formation of Nb(N(CH3)2)(CH3O)4 and SiH3OCH3 from Nb(CH3O)5 and SiH3N(CH3)2 by gas-phase ligand exchange / ωB97X-D3(BJ) / r(Nb–O) of the reacting bond in the first reactant: 1.90 Å / MBO of the reacting Nb–O bond in reactant 1: 0.96 / q(Nb) (Hirshfeld, reactant 1): 1.00 e / length of the silicon–nitrogen bond that reacts in the second reactant: 1.72 Å / Si–N Mayer bond order in the second reactant (reacting bond): 1.11 / Hirshfeld atomic charge q(Si) in the second reactant: 0.34 e